Simulation summary

Q: What does BEEF-vdW give for a La1 Pd4 Sn6(001) slab (space group I-42m) (15.0 Å thick) (remark: doubtful: it includes the strain energy of another functional's geometry)?
A: The surface energy σ is 0.53 J/m^2.